[r2SCAN+rVV10] monoclinic Pd2Ag4Au3 in Cm, #8: ΔEf = -0.09 eV atom⁻¹